Calculated properties

## pair of neutral Ar and Sb atoms in vacuum, energy: CM frame, scattering: classical, potential: repulsive part, state: lowest found
scalar-relativistic MP2 results
remark: not checked against measurements
momentum-transfer cross section at 100 eV: 4.71 Å²
momentum-transfer cross section at 300 eV: 2.76 Å²
momentum-transfer cross section at 1000 eV: 1.40 Å²
momentum-transfer cross section at 3000 eV: 0.683 Å²

## pair of neutral Pd and Bi atoms in vacuum, energy: CM frame, scattering: classical, potential: repulsive part, state: lowest found
scalar-relativistic PBE0 results
remark: not checked against measurements
momentum-transfer cross section at 100 eV: 5.77 Å²
momentum-transfer cross section at 300 eV: 3.82 Å²
momentum-transfer cross section at 1000 eV: 2.20 Å²
momentum-transfer cross section at 3000 eV: 1.24 Å²